Calculated properties

At the PBEsol level, a C–Ti defect pair (CS–TiMo) in 2H-MoS2 (2H polytype, at the measured lattice, charge -1, Cs symmetry, local vibrational mode: the highest of 3) shows a harmonic wavenumber of 638 cm-1.

According to HSE06-D3(BJ)//r²SCAN+rVV10, the reaction O-H* + HfCp(NMe2)3 → O-Hf(C5H5)(NMe2)2* + HNMe2 (HfCp(NMe2)3 = (cyclopentadienyl)tris(dimethylamido)hafnium) at a full inhibitor layer of CF3COOH (bound by CF3COOH + OH* → C2O2F3* + H2O; 4.2 per nm²) on amorphous HfO2 surface with an OH density of 6.7 nm⁻² (1.19 nm² surface unit cell) (remark: not checked against measurements; an unconfirmed saddle; one patch of a glass that a learned potential made) has a transition-state energy (relative to the separated reactants) of 1.00 eV, an activation barrier (from the adsorbed state) of 1.60 eV and a shift of the transition-state energy by the inhibitor (inhibited less uninhibited surface, each at its best site) of 2.75 eV.

According to r²SCAN ΔSCF on r²SCAN+rVV10 geometries, a surface Al atom (bonded to 2 F and 2 O; 1.6 Å below the surface's top heavy atom; one of 7 alike) of fluorinated α-Al2O3(0001), with 5.1 terminal F and 5.1 bridging F per nm² (remark: its lab check passed, but had no case like this) has a core-level Al 2p3/2 binding-energy shift (relative to the substrate's own line) of 0.10 eV, an initial-state part of the Al 2p3/2 shift (relative to the substrate's own line) of -0.68 eV and a final-state (screening) part of the Al 2p3/2 shift (relative to the substrate's own line) of 0.78 eV.

At the rev-vdW-DF2 level, S adatom on a freestanding h-BN monolayer (remark: such values missed their lab check) shows a transition level above valence band (0/-1) of 2.92 eV and a transition level relative to the vacuum level (0/-1) of -3.06 eV.

According to ωB97M-V//ωB97X-D3(BJ), the gas-phase reaction Si(CH3)2(N(CH3)2)2 + Si(CH3)(OSiH3)3 → Si(CH3)3(N(CH3)2) + Si(OSiH3)3(N(CH3)2) (second reactant: a molecular model of a methyl; surface modeled: a low-k organosilicate) (remark: not checked against measurements) has a reaction enthalpy at 298 K of 4.8 kJ/mol, a Gibbs energy of reaction at 100 °C and 1 bar of -2.6 kJ/mol, a Gibbs energy of reaction at 200 °C and 1 bar of -4.4 kJ/mol, a Gibbs energy of reaction at 300 °C and 1 bar of -6.2 kJ/mol and a Gibbs energy of reaction at 400 °C and 1 bar of -8.0 kJ/mol.

According to r2SCAN, an O atom (bonded to 1 In, 1 Ga and 1 Zn at 1.86 to 2.15 Å) in low-density a-InGaZnO4 (ρ = 4.75 g/cm³) (sample 1, generated by quenching, no defect introduced) (remark: such values missed their lab check; a learned potential made the glass) has a quadrupole coupling C_Q of ¹⁷O of -2.22 MHz and a field-gradient asymmetry η of 0.51.

According to r²SCAN-D4//ωB97X-D3(BJ), the gas-phase dissociative ionization e⁻ + SnH(NH2)3 → SnH(NH2)2 + NH2⁺ + 2 e⁻ (remark: not checked against measurements) has a thermochemical threshold energy at 0 K of 13.93 eV.

According to harmonic transition-state theory on RPBE//rev-vdW-DF2, the reaction Ru(Me-amd)2* + O* → Ru(CH3NC(CH3)NCH2)(Me-amd)* + OH* on Ru(10-11) (Me-amd: N,N'-dimethylacetamidinate) has a log10 of the forward rate constant in s⁻¹ (200 °C, per site at unit coverages) of -0.5, a log10 of the forward rate constant in s⁻¹ (300 °C, per site at unit coverages) of 1.8, a log10 of the forward rate constant in s⁻¹ (400 °C, per site at unit coverages) of 3.5 and a log10 of the backward rate constant in s⁻¹ (300 °C, per site at unit coverages) of 4.7.